- InAlN2 [Pmc21], -0.8% biaxial strain in the (010) plane: r2SCAN mean atomic volume 12.6 Å³ per atom